Computed values

- O9 S2 Tl1 V1 in P2_12_12_1: r2SCAN shifted to the HSE06 gap refractive index at long wavelengths 1.90, electronic permittivity 3.61, refractive index at 589 nm 1.98, birefringence at long wavelengths 0.087, birefringence at 589 nm 0.160, Abbe number 12
- Al2GeSe in I-42d: r2SCAN shifted to the HSE06 gap refractive index at long wavelengths 2.99, electronic permittivity 8.96, refractive index at 589 nm 3.45, birefringence at long wavelengths 0.045, birefringence at 589 nm 0.106, onset of direct absorption at 1 per μm 2.38 eV
- Cl6 Mn1 Na1 Tl2 in I4/m: r2SCAN+U+rVV10 shifted to the HSE06 gap refractive index at long wavelengths 2.03, electronic permittivity 4.13, refractive index at 589 nm 1.99, birefringence at long wavelengths 0.128, birefringence at 589 nm 0.270, onset of direct absorption at 1 per μm 1.72 eV
- Sr2ThH8 in Immm: r2SCAN shifted to the HSE06 gap refractive index at long wavelengths 2.24, electronic permittivity 5.01, refractive index at 589 nm 2.37, birefringence at long wavelengths 0.114, birefringence at 589 nm 0.171, onset of direct absorption at 1 per μm 3.28 eV
- Cs2CuCmBr6 in Fm-3m: r2SCAN+rVV10 shifted to the HSE06 gap refractive index at long wavelengths 1.84, electronic permittivity 3.37, refractive index at 589 nm 1.87, Abbe number 34, onset of direct absorption at 1 per μm 4.28 eV, calculated onset above band gap 0.59 eV
- Li2MgCdAs2 in P-4m2: r2SCAN shifted to the HSE06 gap refractive index at long wavelengths 2.89, electronic permittivity 8.34, refractive index at 589 nm 3.30, birefringence at long wavelengths 0.002, birefringence at 589 nm 0.037, onset of direct absorption at 1 per μm 1.62 eV
- AgGaPoSe in I212121: r2SCAN+rVV10 shifted to the HSE06 gap refractive index at long wavelengths 3.21, electronic permittivity 10.3, refractive index at 589 nm 3.92, birefringence at long wavelengths 0.033, birefringence at 589 nm 0.159, onset of direct absorption at 1 per μm 0.76 eV
- Ba1 Mg1 S3 Sr1 in Pnma: r2SCAN+rVV10 shifted to the HSE06 gap refractive index at long wavelengths 2.13, electronic permittivity 4.55, refractive index at 589 nm 2.21, birefringence at long wavelengths 0.012, birefringence at 589 nm 0.011, Abbe number 20
- Ba1 Cr2 Fe1 O8 in C2/m: r2SCAN+U shifted to the HSE06 gap refractive index at long wavelengths 2.37, electronic permittivity 5.59, refractive index at 589 nm 1.96, birefringence at long wavelengths 0.491, birefringence at 589 nm 0.723, onset of direct absorption at 1 per μm 1.18 eV
- K1 Pb1 Sb1 in P6_3mc: r2SCAN+rVV10 shifted to the HSE06 gap refractive index at long wavelengths 3.48, electronic permittivity 12.1, refractive index at 589 nm 4.30, birefringence at long wavelengths 0.570, birefringence at 589 nm 1.942, onset of direct absorption at 1 per μm 0.83 eV
- Cs1 Hf1 Rb1 Se3 in C2/c: r2SCAN+rVV10 shifted to the HSE06 gap refractive index at long wavelengths 2.18, electronic permittivity 4.73, refractive index at 589 nm 2.34, birefringence at long wavelengths 0.204, birefringence at 589 nm 0.311, Abbe number 7.7
- O4 U1 Y1 in R-3m: r2SCAN+U shifted to the HSE06 gap refractive index at long wavelengths 2.18, electronic permittivity 4.74, refractive index at 589 nm 2.24, birefringence at long wavelengths 0.113, birefringence at 589 nm 0.109, Abbe number 20
- Cd2 O3 Rb2 in P2_1/c: r2SCAN shifted to the HSE06 gap refractive index at long wavelengths 1.96, electronic permittivity 3.86, refractive index at 589 nm 2.27, birefringence at long wavelengths 0.040, birefringence at 589 nm 0.125, onset of direct absorption at 1 per μm 2.00 eV
- O11 Sr4 V4 in Pm: r2SCAN+U shifted to the HSE06 gap refractive index at long wavelengths 2.59, electronic permittivity 6.70, refractive index at 589 nm 3.66, birefringence at long wavelengths 0.232, birefringence at 589 nm 2.630, onset of direct absorption at 1 per μm 1.67 eV
- Cs3 F9 Mn2 Sr1 in P-3m1: r2SCAN+U shifted to the HSE06 gap refractive index at long wavelengths 1.54, electronic permittivity 2.38, refractive index at 589 nm 1.55, birefringence at long wavelengths 0.000, birefringence at 589 nm 0.000, Abbe number 78
- C6H12N2O6P2Zn2 in P2_1/c: r2SCAN+rVV10 shifted to the HSE06 gap refractive index at long wavelengths 1.66, electronic permittivity 2.74, refractive index at 589 nm 1.67, birefringence at long wavelengths 0.017, birefringence at 589 nm 0.017, Abbe number 66
- H10 K4 Mg3 in I4/mmm: r2SCAN shifted to the HSE06 gap refractive index at long wavelengths 1.74, electronic permittivity 3.03, refractive index at 589 nm 1.78, birefringence at long wavelengths 0.001, birefringence at 589 nm 0.001, Abbe number 24
- Ag1 C4 Mg3 O12 in C2: r2SCAN shifted to the HSE06 gap refractive index at long wavelengths 2.03, electronic permittivity 4.14, refractive index at 589 nm 1.37, birefringence at long wavelengths 0.582, birefringence at 589 nm 0.947, onset of direct absorption at 1 per μm 1.49 eV
- CdAl2B28 in P1: r2SCAN shifted to the HSE06 gap refractive index at long wavelengths 3.04, electronic permittivity 9.26, refractive index at 589 nm 3.33, birefringence at long wavelengths 0.085, birefringence at 589 nm 0.159, onset of direct absorption at 1 per μm 1.80 eV
- Ba2CrNbO6 in P63/mmc: r2SCAN+U shifted to the HSE06 gap refractive index at long wavelengths 2.20, electronic permittivity 4.83, refractive index at 589 nm 2.28, birefringence at long wavelengths 0.029, birefringence at 589 nm 0.042, Abbe number 19
- Sr4BiTe2Br in I4/mmm: r2SCAN+rVV10 shifted to the HSE06 gap refractive index at long wavelengths 2.48, electronic permittivity 6.16, refractive index at 589 nm 2.85, birefringence at long wavelengths 0.057, birefringence at 589 nm 0.063, onset of direct absorption at 1 per μm 1.63 eV
- thortveitite-type indium germanate in C2/m: r2SCAN shifted to the HSE06 gap refractive index at long wavelengths 1.82, electronic permittivity 3.30, refractive index at 589 nm 1.85, birefringence at long wavelengths 0.048, birefringence at 589 nm 0.051, Abbe number 36
- Cl4 In1 K1 Sn1 in I4mm: r2SCAN+rVV10 shifted to the HSE06 gap refractive index at long wavelengths 2.06, electronic permittivity 4.26, refractive index at 589 nm 2.51, birefringence at long wavelengths 0.084, birefringence at 589 nm 0.562, onset of direct absorption at 1 per μm 2.14 eV
- Hg(IO3)2 in P21: r2SCAN+rVV10 shifted to the HSE06 gap refractive index at long wavelengths 2.10, electronic permittivity 4.42, refractive index at 589 nm 2.17, birefringence at long wavelengths 0.067, birefringence at 589 nm 0.076, Abbe number 23
- C14H28N4O18S2V2 in P-1: r2SCAN+rVV10 shifted to the HSE06 gap refractive index at long wavelengths 1.64, electronic permittivity 2.68, refractive index at 589 nm 1.65, birefringence at long wavelengths 0.086, birefringence at 589 nm 0.092, Abbe number 53
- Li2CeNpS4 in P2/m: r2SCAN shifted to the HSE06 gap refractive index at long wavelengths 2.44, electronic permittivity 5.97, refractive index at 589 nm 2.85, birefringence at long wavelengths 0.272, birefringence at 589 nm 0.695, onset of direct absorption at 1 per μm 1.64 eV
- Ag1 Bi2 S6 Sb1 in R3: r2SCAN+rVV10 shifted to the HSE06 gap refractive index at long wavelengths 3.21, electronic permittivity 10.3, refractive index at 589 nm 3.44, birefringence at long wavelengths 0.137, birefringence at 589 nm 0.064, onset of direct absorption at 1 per μm 1.47 eV
- SnTe2 in Ibam: r2SCAN+rVV10 shifted to the HSE06 gap refractive index at long wavelengths 3.03, electronic permittivity 9.15, refractive index at 589 nm 3.65, birefringence at long wavelengths 0.363, birefringence at 589 nm 0.311, onset of direct absorption at 1 per μm 1.50 eV
- Ba1 Cl8 Nb1 Tl2 in P2/m: r2SCAN+rVV10 shifted to the HSE06 gap refractive index at long wavelengths 1.95, electronic permittivity 3.78, refractive index at 589 nm 2.01, birefringence at long wavelengths 0.169, birefringence at 589 nm 0.209, onset of direct absorption at 1 per μm 3.11 eV
- As1 Mn2 P1 Sr1 in I4mm: r2SCAN shifted to the HSE06 gap refractive index at long wavelengths 3.40, electronic permittivity 11.5, refractive index at 589 nm 3.71, birefringence at long wavelengths 0.019, birefringence at 589 nm 0.198, onset of direct absorption at 1 per μm 1.27 eV
- F2 Hg1 I2 Rb2 in I4/mmm: r2SCAN shifted to the HSE06 gap + SOC refractive index at long wavelengths 1.88, electronic permittivity 3.55, refractive index at 589 nm 1.95, birefringence at long wavelengths 0.280, birefringence at 589 nm 0.346, Abbe number 15
- Ba2 O6 Pd1 Pt1 in P-3m1: r2SCAN shifted to the HSE06 gap refractive index at long wavelengths 2.29, electronic permittivity 5.25, refractive index at 589 nm 2.41, birefringence at long wavelengths 0.278, birefringence at 589 nm 0.312, Abbe number 13